Calculated properties

formula & symmetry & system & method & remark & result \\
\hline
isolated Ne⁰–Na⁰ atom pair & - & zero of energy at infinitely separated atoms, lowest electronic state obtained & scalar-relativistic r2SCAN & not checked against measurements & interatomic potential energy U(r) at r = 1.4 Å 5.002 eV; interatomic potential energy U(r) at r = 1.5 Å 3.112 eV; interatomic potential energy U(r) at r = 1.6 Å 1.955 eV; interatomic potential energy U(r) at r = 1.8 Å 0.811 eV; interatomic potential energy U(r) at r = 2 Å 0.375 eV; interatomic potential energy U(r) at r = 2.2 Å 0.202 eV \\
formation of NH* and adsorbed atomic carbon from CNH* on Al-terminated gamma-TiAl(110) & - & - & rev-vdW-DF2 & - & C–N distance in the transition state, breaking bond 1.94 Å; ν$_{imag}$ of the transition state (magnitude, slab frozen) 443 1/cm; total net Bader charge of the adsorbed species in the TS geometry -2.91 e; ΔZPE‡ (forward) -0.06 eV \\
the gas-phase dissociative ionization e⁻ + GeH2(GeH3) → GeH(GeH3)⁺ + H + 2 e⁻ & - & - & r2SCAN-D4//ωB97X-D3(BJ) & not checked against measurements & thermochemical threshold at 0 K 10.78 eV \\
beta-trisilicon tetranitride & - & Ta interstitial defect, charge +2, spin 3/2, about S6 symmetry, nucleus: Si with 4 N at 1.72 to 1.74 Å, 4.55 Å from the atom with the most spin, mean of 6 alike & HSE06 & - & spin-up minus spin-down electron count in the atom's Voronoi cell 0.002 electrons; d-projected spin magnetization within the atom's PAW sphere 0.001 electrons \\
bare TiSi$_{2}$ (001) substrate (C54 phase) & - & C atom (bonded to 3 H and C, and to Ti of the surface; one of 2 alike) of intact adsorbed GaEt3, surface coverage 0.64 nm⁻² & r2SCAN ΔSCF on r2SCAN+rVV10 geometries & its lab check passed, but had no case like this; the thin slab distorts; the surface is metastable, as it has a lower form; at best metastable, as a reacted form is lower & BE(C 1s) relative to the Fermi edge with single-line experimental calibration 285.00 eV \\
H/Si(100)-(2×1) at one H per dimer atom & - & TiI4 adsorbed, 1.18 nm² supercell & r2SCAN+rVV10 & not checked against measurements & molecular E$_{ads}$, negative for exothermic adsorption -0.45 eV \\
otherwise clean silicon (001)-2×1 surface with one gallium atom just beneath the site & - & reaction Cl* + H* → HCl(g) (recombinative desorption) at the two atoms of one dimer (Si-Cl and Si-H), 2.36 nm² surface cell & r2SCAN+rVV10 & - & zero-point energy correction to the reaction energy to the separated products -0.08 eV \\
CHCO on Cu(111) & - & - & optB88-vdW//rev-vdW-DF2 & the same calculation in rev-vdW-DF2 missed its lab check & formation energy referenced to gas-phase CH$_{4}$, H$_{2}$O and H$_{2}$ 3.49 eV \\
low-density amorphous InGaZnO$_{4}$ (5.53 g/cm³) & - & O atom (bonded to 1 In, 1 Ga and 1 Zn; 3.24 Å from the defect) at an O vacancy (charge +2; the missing O was bonded to 2 In and 1 Ga; nearest metals In at 2.4 Å, In at 2.5 Å, Ga at 2.9 Å, Ga at 3.0 Å and Zn at 3.1 Å) & r2SCAN & such values missed their lab check; a learned potential made the glass & electric quadrupole coupling constant C_Q of the O-17 nucleus 4.75 MHz; electric-field-gradient (EFG) asymmetry η 0.30 \\
monoclinic ordered Hf$_{0.5}$Zr$_{0.5}$O$_{2}$ & Pc, monoclinic & O vacancy defect complexed with Ga on the Hf site, polar orthorhombic phase, alternating Hf/Zr (001) layers, charge state +1, O site coordinated by 2 Hf (2.04–2.14 Å) and 1 Zr (2.17 Å) & r2SCAN & such values missed their lab check, which had only other elements; the frozen core may make Hf's shifts 10 to 20% too large & initial-state shift in Hf 4f core-electron binding energy (ΔCEBE) from its perfect-crystal value, for a single atom 3.1 Å from the defect center 0.37 eV \\
Si0.5Ge0.5(100)-(2×1), with one H on each dimer atom & - & reaction Si-H* + HfCl4 → Si-Cl* + HfHCl3, 1.22 nm² cell, gas at 10 Pa & transition-state theory on optB88-vdW//r2SCAN+rVV10 & r2SCAN+rVV10 missed its lab check on sticking probabilities; one random arrangement of the alloy & log10(r$_{net}$ / s⁻¹) per site at 150 °C, competing reactions neglected -7.9; log10(r$_{net}$ / s⁻¹) per site at 250 °C, competing reactions neglected -6.2; log10(r$_{net}$ / s⁻¹) per site at 350 °C, competing reactions neglected -5.2; log10(r$_{net}$ / s⁻¹) per site at 450 °C, competing reactions neglected -4.5 \\
amorphous oxide with a metal composition of In:Ga:Zn = 1:4:1 & - & O atom (bonded to 2 Ga and 1 Zn; 3.31 Å from the defect) at an O vacancy holding two H (charge +2; as one H on metal and a hydroxyl; the missing O was bonded to 3 Ga; nearest metals Ga at 1.8 Å, Ga at 2.4 Å, Ga at 2.8 Å, Ga at 2.9 Å and Ga at 3.1 Å) & LAK on r2SCAN geometries & such values missed their lab check; a learned potential made the glass & electric quadrupole coupling constant C_Q of the O-17 nucleus 4.37 MHz \\
a 5-layer stack of WSe2 in AbA BcB AbA CaC AbA stacking & - & sites lettered from the bottom, anions in capitals & r2SCAN+rVV10 & not checked against measurements & vacuum-aligned CBM at fractional position 0.56 along Γ→K (top-side vacuum reference) -3.816 eV; fraction of the CBM state localized on layer 1 from the bottom 4 %; fraction of the CBM state localized on layer 2 from the bottom 13 %; fraction of the CBM state localized on layer 3 from the bottom 31 %; fraction of the CBM state localized on layer 4 from the bottom 39 %; fraction of the CBM state localized on layer 5 from the bottom 13 % \\
m-zirconium oxide & - & Mg on the Zr site, defect charge -2, concentration 1e20 cm⁻³, carrier-phonon scattering not included & PBEsol (partly with r2SCAN force constants) + T-matrix and Boltzmann transport & the same calculation in r2SCAN missed its lab check on dopants that give free carriers; the defect's scattering is probably a little low; the host's anharmonic force constants fit less well than usual & avg. phonon-defect scattering rate (ΔIFC only, f = 1.5 THz) 5.0 ns⁻¹; avg. phonon-defect scattering rate (ΔIFC only, f = 2 THz) 23 ns⁻¹; avg. phonon-defect scattering rate (ΔIFC only, f = 3 THz) 110 ns⁻¹; avg. phonon-defect scattering rate (ΔIFC only, f = 4 THz) 110 ns⁻¹; avg. phonon-defect scattering rate (ΔIFC only, f = 6 THz) 100 ns⁻¹; avg. phonon-defect scattering rate (ΔIFC only, f = 8 THz) 120 ns⁻¹ \\
amorphous oxide with a metal composition of In:Ga:Zn = 1:3:2 & - & Zn atom (bonded to 4 O; 3.43 Å from the defect) at an O vacancy holding one H (charge -1; as H on metal; the missing O was bonded to 2 In and 1 Ga; nearest metals In at 1.4 Å, In at 1.8 Å, Ga at 2.3 Å, Zn at 3.4 Å and Zn at 3.4 Å) & r2SCAN & not checked against measurements; a learned potential made the glass; metals trap two of the electrons, and in HSE06 such forms are almost never as stable as charge +1; without the cell's charged background, about 0.2 eV higher per unit of positive charge; with the core hole its sign may differ & initial-state Zn 1s core-level shift (CLS) from the mean Zn binding energy in the defect-free film -0.14 eV; initial-state zinc 1s core-electron binding energy minus that of the same atom without the defect 0.11 eV \\
gas-phase dissociation SiH2(OiPr) → SiH2 + OiPr & - & - & PBE0-D3(BJ)//ωB97X-D3(BJ) & not checked against measurements & energy required to break the bond at T = 0 K 3.81 eV \\
surface decomposition of SiHF* to SiF* + H* on the Si termination of NiSi$_{2}$(111) & - & - & RPBE//rev-vdW-DF2 & not checked against measurements & reaction energy with each species adsorbed separately 0.10 eV \\
5-layer stack of WS2 in AbA BcB CbC BcB CbC stacking & - & bottom-up stacking notation, uppercase anions & rev-vdW-DF2 & not checked against measurements & calculated band gap 1.06 eV \\
a-Ga-Zn-O (cation ratio Ga:Zn = 5:1) & - & O atom (bonded to 2 Ga and 1 Zn; 2.36 Å from the defect) at an O vacancy (charge +2; the missing O was bonded to 3 Ga and 1 Zn; nearest metals Ga at 1.9 Å, Zn at 2.4 Å, Ga at 2.4 Å, Ga at 2.5 Å and Ga at 3.2 Å) & r2SCAN & not checked against measurements; a learned potential made the glass; without the cell's charged background, about 0.2 eV higher per unit of positive charge; with the core hole its sign may differ & initial-state O 1s core-level shift (CLS) from the mean O binding energy in the defect-free film 0.54 eV; initial-state oxygen 1s core-electron binding energy minus that of the same atom without the defect 0.66 eV \\
HF adsorbed on fluorinated bixbyite Y2O3(111), with 3.1 bridging F per nm² & - & coverage 0.52 per nm², intact & r2SCAN+rVV10 & at best metastable, as a reacted form is lower in r2SCAN+rVV10 & net Bader charge of the adsorbate -0.06 e; E$_{vac}$(after adsorption) − E$_{vac}$(before adsorption) 0.14 eV \\
free-standing (111) slab of polar orthorhombic (Pca21) HfO$_{2}$ with 5 cation layers & - & c-axis polarization, 45 Å² cell, 4 H$_{2}$O added to each surface, 1 H⁺ relocated from the positively poled to the negatively poled surface & r2SCAN+rVV10 & not checked against measurements; some molecules are loosely bound and turn easily; sensitive to the arrangement of H; the k-mesh can miss a band edge & electron affinity from the bulk CBM at the positive polar surface 1.25 eV; bulk-referenced electron affinity (negative polarization face) 0.25 eV \\
cubic Ni$_{3}$Al (trinickel aluminide) & Pm$\bar{3}$m, cubic & interstitial H diffusion, ignoring quantum-mechanical tunneling & r2SCAN + harmonic transition-state theory & not checked against measurements; run without spin, though r2SCAN would give the crystal moments & log₁₀ D (D in m²/s) at 100 °C -21.6; log₁₀ D (D in m²/s) at 400 °C -14.3; log₁₀ D (D in m²/s) at 800 °C -10.9; Arrhenius activation energy E$_{a}$ of diffusion at 400 °C 1.21 eV; common logarithm of the diffusion frequency factor D₀ in m²/s at 400 °C -5.2 \\
polar Pca2₁ phase of Hf$_{0.5}$Zr$_{0.5}$O$_{2}$ with 6.25 cat.% Gd and compensating vacancies on 1.56% of O sites & - & Hf$_{15}$Zr$_{15}$Gd$_{2}$O$_{63}$ SQS supercell, one configuration, matched to the polar phase's (111) plane at 0% biaxial strain, own lowest-energy orientation & PBEsol & not checked against measurements; 4f levels left out & calculated band gap (counting any defect levels) 3.37 eV \\
NaCl-type MgO–BeO superlattice with (001) orientation & - & layers alternately 2 and 2 cation planes thick, unstressed cell, SG P4/nmm & LDA & not checked against measurements; the rock-salt cell is probably only metastable; the structure is a saddle, not a minimum & calculated band gap 5.59 eV \\
reaction Rh(EtCp)* → Rh* + (EtCp)* on Rh(211) & - & - & non-spin-polarized r2SCAN+rVV10//rev-vdW-DF2 & the same calculation in rev-vdW-DF2 missed its lab check; these minima needn't be the lowest & forward activation energy from the local minimum immediately preceding the transition state 0.057 eV; transition-state energy relative to the local minimum just after it on the reaction path 0.317 eV \\
amorphous oxide with a metal composition of In:Ga:Zn = 1:1:2 & - & In atom (neighbours O at 2.10, 2.11, 2.14 and 2.18 Å; nearest metal Zn at 2.81 Å; 2.06 Å from the defect) with the most spin in its sphere at an O vacancy (charge +1; the missing O was bonded to 3 In and 1 Zn; nearest metals Zn at 1.9 Å, In at 2.1 Å, In at 2.4 Å, In at 2.7 Å and Zn at 3.6 Å) & HSE06 on r2SCAN geometries & a learned potential made the glass; it may ionize in a larger cell; this form is never the stable one in HSE06 & s contribution to the local spin moment in the PAW sphere 0.139 electrons; p-electron spin moment of the atom within its PAW sphere 0.062 electrons; d spin density integrated over the atom's PAW sphere 0.009 electrons \\
amorphous oxide with a metal composition of In:Ga:Zn = 10:1:1 & - & O atom (bonded to 3 In and 1 Zn; 3.73 Å from the defect) at interstitial H (charge +1; as a hydroxyl; nearest metals Zn at 2.2 Å, In at 2.5 Å, In at 2.6 Å, In at 2.7 Å and In at 2.9 Å) & r2SCAN & not checked against measurements; a learned potential made the glass; without the cell's charged background, about 0.2 eV higher per unit of positive charge; with the core hole its sign may differ & initial-state O 1s core-level shift (CLS) from the mean O binding energy in the defect-free film 0.34 eV; initial-state oxygen 1s core-electron binding energy minus that of the same atom without the defect 0.14 eV \\
H2 adsorbed on Ir(111) precovered with 6.8 I per nm² & - & 1.03 nm² cell & rev-vdW-DF2 & a rough estimate, and no saddle & molecular penetration barrier of the covering layer, gas-phase reference 0.69 eV \\
single adatom of Co on Ru(0001) with one quarter of its top-layer sites taken by Mn & - & - & PBEsol & the same calculation in r2SCAN+rVV10 missed its lab check on metal adatoms; the added element's arrangement is assumed & adatom adsorption energy E$_{ads}$ (gas-phase atom as zero, negative if bound) -4.881 eV \\
α-cristobalite SiO2(101) with 4.9 single silanols per nm² & - & band of the O-H stretch of OH bonded to Hf (one mode per cell) at the reacting site after the step O-HfCl3* + H2O → O-HfCl2(OH)* + HCl (earlier: HfCl4 binds at O-H and loses Cl as HCl), 1.6 nm² cell & PBEsol & such values missed their lab check in r2SCAN+rVV10; the product may have lower forms & harmonic wavenumber 3700 1/cm \\
gaseous P(SH)2 & - & name: bis(sulfanyl)phosphorus & ωB97M-V without VV10//ωB97X-D3(BJ) & not checked against measurements & orientationally averaged static electronic polarizability 10.8 Å^3 \\
gas-phase reaction SnCl3(NHiPr) → SnHCl3 + HN=CMe2 & - & - & ωB97M-V//PBE0-D3(BJ) & not checked against measurements & one-step activation enthalpy at 298 K 210.2 kJ mol⁻¹; single-step Gibbs free energy barrier at 298 K and 1 bar 212 kJ mol⁻¹; single-step Gibbs free energy barrier at 500 K and 1 bar 212 kJ mol⁻¹; single-step Gibbs free energy barrier at 700 K and 1 bar 212 kJ mol⁻¹ \\